{"formula": "Cu (copper)", "sg": "Fm-3m", "case": "free-standing 1.24 nm thick (111) film, 6 atomic layers thick, top surface covered by an ordered hydrogen overlayer at 9 atoms nm⁻², T = 300 K, current ∥ [1-21]", "xc": "PBEsol on rescaled r2SCAN geometries", "remark": "not checked against measurements", "G_ball/W [G₀/nm]": 14.5, "Sharvin conductance per unit area [×10¹⁵ S/m²]": 0.907, "per-area ballistic conductance ratio (G/A)/(G/A)_bulk": 0.798, "conductivity relative to bulk at the same constant relaxation time": 0.570, "fraction of the adsorbate-free film's ballistic conductance along the same lattice direction": 0.798}
{"formula": "WSi2 (tungsten silicide)", "sg": "I4/mmm", "case": "free-standing 1.17 nm thick (001) film, atomic layers: 9, termination: Si on W (both faces), unrelaxed first interlayer spacing: 1.29 Å, temperature: 300 K, current direction: [010]", "xc": "PBEsol on rescaled r2SCAN geometries", "remark": "not checked against measurements", "ballistic conductance per unit width at E − EF = -0.2 eV [G₀/nm]": 7.75, "ballistic conductance per unit width at E − EF = -0.1 eV [G₀/nm]": 5.92, "ballistic conductance per unit width at E − EF = +0.1 eV [G₀/nm]": 8.06, "ballistic conductance per unit width at E − EF = +0.2 eV [G₀/nm]": 9.14}
{"formula": "Co (cobalt metal)", "sg": "Fm-3m", "case": "free-standing 0.73 nm thick (110) film, 6-layer slab at 300 K, current in the [1-10] direction", "xc": "r2SCAN on rescaled PBEsol geometries", "remark": "not checked against measurements", "G_ball/W [G₀/nm]": 12.8, "Sharvin conductance per unit area [×10¹⁵ S/m²]": 1.33, "per-area ballistic conductance ratio (G/A)/(G/A)_bulk": 1.03, "conductivity relative to bulk at the same constant relaxation time": 0.936, "percentage of ballistic conductance carried by majority-spin electrons [%]": 47}
{"formula": "MoP (molybdenum monophosphide)", "sg": "P-6m2", "case": "free-standing 0.56 nm thick (10-10) film, P-terminated upper face, dissimilar lower face, 4 atomic layers, I ∥ [1-210] at 300 K", "xc": "PBEsol on rescaled r2SCAN geometries", "remark": "not checked against measurements", "G_ball/W [G₀/nm]": 3.90, "Sharvin conductance per unit area [×10¹⁵ S/m²]": 0.544, "per-area ballistic conductance ratio (G/A)/(G/A)_bulk": 0.866, "conductivity relative to bulk at the same constant relaxation time": 0.553}
{"formula": "Al3Sc", "sg": "Pm-3m", "case": "free-standing 1.02 nm thick (100) film, 5 atomic layers, both faces Al-terminated, with 6 F atoms/nm² adsorbed in an ordered layer on the top face, 300 K, current along [011]", "xc": "PBEsol on rescaled r2SCAN geometries", "remark": "not checked against measurements", "G_ball/W [G₀/nm]": 5.06, "Sharvin conductance per unit area [×10¹⁵ S/m²]": 0.385, "per-area ballistic conductance ratio (G/A)/(G/A)_bulk": 0.669, "conductivity relative to bulk at the same constant relaxation time": 0.489, "fraction of the adsorbate-free film's ballistic conductance along the same lattice direction": 0.743}
{"formula": "Ir (iridium)", "sg": "Fm-3m", "case": "free-standing 1.77 nm thick (110) film, 13-layer slab at 300 K, current in the [001] direction", "xc": "r2SCAN meta-GGA", "remark": "not checked against measurements", "ballistic conductance per unit width at E − EF = -0.2 eV [G₀/nm]": 27.7, "ballistic conductance per unit width at E − EF = -0.1 eV [G₀/nm]": 26.5, "ballistic conductance per unit width at E − EF = +0.1 eV [G₀/nm]": 28.7, "ballistic conductance per unit width at E − EF = +0.2 eV [G₀/nm]": 29.5}
{"formula": "NiSi (nickel monosilicide)", "sg": "Pnma", "case": "free-standing 1.84 nm thick (010) film, 11 atomic layers thick, top surface covered by an ordered fluorine overlayer at 3.5 atoms nm⁻², T = 300 K, current ∥ [001]", "xc": "r2SCAN meta-GGA", "remark": "not checked against measurements", "ballistic conductance per unit width at E − EF = -0.2 eV [G₀/nm]": 8.89, "ballistic conductance per unit width at E − EF = -0.1 eV [G₀/nm]": 8.50, "ballistic conductance per unit width at E − EF = +0.1 eV [G₀/nm]": 7.92, "ballistic conductance per unit width at E − EF = +0.2 eV [G₀/nm]": 8.02}
{"formula": "TiAl (titanium monoaluminide)", "sg": "P4/mmm", "case": "free-standing 0.92 nm thick (111) film, 4 atomic layers thick, transport along [11-2] at 300 K, indices refer to the four-atom unit cell", "xc": "PBEsol on rescaled r2SCAN geometries", "remark": "not checked against measurements; functionals differ widely on its moments", "G_ball/W [G₀/nm]": 6.55, "Sharvin conductance per unit area [×10¹⁵ S/m²]": 0.552, "per-area ballistic conductance ratio (G/A)/(G/A)_bulk": 0.657, "conductivity relative to bulk at the same constant relaxation time": 0.388, "percentage of ballistic conductance carried by majority-spin electrons [%]": 51}
{"formula": "RuAl (ruthenium monoaluminide)", "sg": "Pm-3m", "case": "free-standing 1.9 nm thick (110) film, 9-layer slab at 300 K, current in the [001] direction", "xc": "PBEsol on rescaled r2SCAN geometries", "remark": "not checked against measurements; functionals differ widely on its moments", "G_ball/W [G₀/nm]": 30.0, "Sharvin conductance per unit area [×10¹⁵ S/m²]": 1.23, "per-area ballistic conductance ratio (G/A)/(G/A)_bulk": 0.958, "conductivity relative to bulk at the same constant relaxation time": 0.762}
{"formula": "Al", "sg": "Fm-3m", "case": "free-standing 2.99 nm thick (111) film, 13 atomic layers, 300 K, current along [10-1]", "xc": "RPBE on rescaled r2SCAN geometries", "remark": "not checked against measurements", "G_ball/W [G₀/nm]": 44.3, "Sharvin conductance per unit area [×10¹⁵ S/m²]": 1.13, "per-area ballistic conductance ratio (G/A)/(G/A)_bulk": 0.781, "conductivity relative to bulk at the same constant relaxation time": 0.665}
{"formula": "Ru", "sg": "P63/mmc", "case": "free-standing 0.7 nm thick (10-10) film, 6 atomic layers, both faces Ru-terminated and cut 0.78 Å above the next layer, with 8.7 O atoms/nm² adsorbed in an ordered layer on the top face, 300 K, current along [1-210]", "xc": "RPBE on rescaled r2SCAN geometries", "remark": "not checked against measurements; functionals differ widely on its moments", "ballistic conductance per unit width at E − EF = -0.2 eV [G₀/nm]": 11.1, "ballistic conductance per unit width at E − EF = -0.1 eV [G₀/nm]": 11.6, "ballistic conductance per unit width at E − EF = +0.1 eV [G₀/nm]": 13.1, "ballistic conductance per unit width at E − EF = +0.2 eV [G₀/nm]": 12.3}
{"formula": "PtAl", "sg": "P213", "case": "free-standing 2.19 nm thick (100) film, 18 atomic planes, Al/Pt-terminated top and bottom, each cut 0.92 Å above the next Al/Pt plane, 300 K, J ∥ lower-σ in-plane <100> axis", "xc": "PBEsol on rescaled r2SCAN geometries", "remark": "not checked against measurements", "ballistic conductance per unit width at E − EF = -0.2 eV [G₀/nm]": 7.53, "ballistic conductance per unit width at E − EF = -0.1 eV [G₀/nm]": 6.38, "ballistic conductance per unit width at E − EF = +0.1 eV [G₀/nm]": 5.43, "ballistic conductance per unit width at E − EF = +0.2 eV [G₀/nm]": 6.65}
{"formula": "MoSi2 (moly disilicide)", "sg": "I4/mmm", "case": "free-standing 0.68 nm thick (110) film, 3 atomic layers thick, top surface covered by an ordered nitrogen overlayer at 5.6 atoms nm⁻², T = 300 K, current ∥ [1-10]", "xc": "PBEsol on rescaled r2SCAN geometries", "remark": "not checked against measurements", "G_ball/W [G₀/nm]": 3.39, "Sharvin conductance per unit area [×10¹⁵ S/m²]": 0.388, "per-area ballistic conductance ratio (G/A)/(G/A)_bulk": 3.19, "conductivity relative to bulk at the same constant relaxation time": 2.24, "fraction of the adsorbate-free film's ballistic conductance along the same lattice direction": 0.596}
{"formula": "CoSi2 (cobalt disilicide)", "sg": "Fm-3m", "case": "free-standing 0.51 nm thick (111) film, 5 atomic layers, symmetric Si termination, as-cut d12 = 1.53 Å to the subsurface Si layer, T = 300 K, I ∥ [10-1]", "xc": "RPBE on rescaled r2SCAN geometries", "remark": "not checked against measurements", "G_ball/W [G₀/nm]": 5.78, "Sharvin conductance per unit area [×10¹⁵ S/m²]": 0.864, "per-area ballistic conductance ratio (G/A)/(G/A)_bulk": 1.10, "conductivity relative to bulk at the same constant relaxation time": 0.935}
{"formula": "TiN (titanium mononitride)", "sg": "Fm-3m", "case": "free-standing 0.85 nm thick (100) film, 4-layer slab at 300 K, current in the [011] direction", "xc": "PBEsol on rescaled r2SCAN geometries", "remark": "not checked against measurements", "ballistic conductance per unit width at E − EF = -0.2 eV [G₀/nm]": 11.6, "ballistic conductance per unit width at E − EF = -0.1 eV [G₀/nm]": 12.1, "ballistic conductance per unit width at E − EF = +0.1 eV [G₀/nm]": 15.3, "ballistic conductance per unit width at E − EF = +0.2 eV [G₀/nm]": 16.0}
{"formula": "IrSi", "sg": "Pnma", "case": "free-standing 0.83 nm thick (100) film, 9 atomic layers, both faces Si-terminated and cut 1.00 Å above the next Ir layer, 300 K, current along [010]", "xc": "r2SCAN meta-GGA", "remark": "not checked against measurements", "ballistic conductance per unit width at E − EF = -0.2 eV [G₀/nm]": 7.42, "ballistic conductance per unit width at E − EF = -0.1 eV [G₀/nm]": 6.72, "ballistic conductance per unit width at E − EF = +0.1 eV [G₀/nm]": 5.98, "ballistic conductance per unit width at E − EF = +0.2 eV [G₀/nm]": 5.71}